r2SCAN on r2SCAN+rVV10 geometries run on clean C54-TiSi₂(001), C atom (bonded to 3 H and C; one of 8 alike) of intact adsorbed Ta(NtBu)(NEt2)3, θ = 0.64 nm⁻² (remark: the thin slab distorts; the surface is metastable, as it has a lower form; partly dissociated, with a bond stretched by over 18%; at best metastable, as a reacted form is lower; a bond of the surface opens; the hole is probably overscreened in this small cell; a charge-transfer final state, so the main line may lie higher) finished: net Bader charge of the core-ionized carbon atom, core-hole charge included = -1.11 e, adsorbate Bader electron gain in the core-hole state (overstates charge transfer) = 0.56
transition-state theory on HSE06-D3(BJ)//r2SCAN+rVV10 run on a-HfO₂ with 6.7 OH/nm², reaction O-Hf(C5H5)(NMe2)2* + H2O → O-Hf(C5H5)(NMe2)(OH)* + HNMe2 (co-reactant's ligand exchange; following O-H* + HfCp(NMe2)3 → O-Hf(C5H5)(NMe2)2* + HNMe2; the grafted Hf is bonded to one O and one OH of the surface), 1.19 nm² slab cell (remark: r2SCAN+rVV10 missed its lab check on barriers; a higher saddle may lie on the way; one patch of a glass that a learned potential made; the barrier may be largely the molecule's release from another site) finished: log rate (base 10, s⁻¹ per free site) with the gas at 1 Torr as the initial state, at 100 °C = 2.2, log rate (base 10, s⁻¹ per free site) with the gas at 1 Torr as the initial state, at 200 °C = 2.3, log rate (base 10, s⁻¹ per free site) with the gas at 1 Torr as the initial state, at 300 °C = 2.3, log rate (base 10, s⁻¹ per free site) with the gas at 1 Torr as the initial state, at 400 °C = 2.3, log10 of the rate coefficient in s⁻¹ for crossing the barrier out of the adsorbed state at 100 °C = 2.6, log10 of the rate coefficient in s⁻¹ for crossing the barrier out of the adsorbed state at 200 °C = 4.7
LAK on r2SCAN geometries run on amorphous InGaZnO_x (In/Ga/Zn molar ratio 1/4/1), O atom (of those within 4 Å) whose 1s level changes most at interstitial H (charge -1) (remark: such values missed their lab check; a learned potential made the glass; some sites include a lasting rearrangement of the glass; most sites probably have a lower form) finished: absolute value of C_Q(¹⁷O), averaged over the 3 sites with 2 In + 1 Ga coordination = 4.98 MHz, absolute value of C_Q(¹⁷O), averaged over the 4 sites with 1 In + 2 Ga coordination = 4.00 MHz, size of the quadrupole coupling C_Q of ¹⁷O, mean over the 4 sites where it's bonded to 1 In, 2 Ga and 1 Zn = 2.57 MHz
PBEsol ΔSCF on HSE06 geometries run on SiO₂ on the basal planes of 4H-SiC, Si atom (bonded to 1 H at 1.44 Å and 3 O at 1.61 to 1.64 Å; bonded to the added H; 2.6 Å into the amorphous SiO2 from the interface at the Si face (0001) of 4H-SiC) at an O vacancy with added 2 H (charge 0; 1.0 Å into the amorphous SiO2 from the interface at the Si face (0001) of 4H-SiC) in a stack (remark: atoms' shifts narrowly missed their lab check; one small model of the interface; the frozen core made Si's shifts 12% too large in test molecules; includes this model's interface dipole) finished: shift in the silicon 2p core-electron binding energy from its mean inside the pristine 4H-SiC = 1.35 eV, initial-state Si 2p CLS vs. the mean line of the defect-free 4H-SiC interior = 0.12 eV, screening term in ΔEB(Si 2p), with the mean line inside the defect-free 4H-SiC taken as zero = 1.23 eV